Compound	Case	Method	Remark	Result
O vacancy near the amorphous SiO2/β-Ga2O3(-201) interface	2-coordinated site (all Si) in amorphous SiO2, 5.7 Å away from interface 1	DFT-r2SCAN	one site in one model; a metastable level in HSE06; not converged with the cell's size; the same calculation in HSE06 missed its lab check	defect transition energy (+2/+1) measured upward from the top of the β-Ga2O3 valence band 1.75 eV
V_O–2F complex near the a-Al2O3/β-Ga2O3(-201) interface	distance into β-Ga2O3 from interface 1: 1.1 Å	DFT-r2SCAN	one site in one model; includes a wider rearrangement of the stack; involves a charge at which the stack's own anions bond to each other; the same calculation in HSE06 missed its lab check	defect transition energy (+2/0) measured upward from the top of the β-Ga2O3 valence band 1.18 eV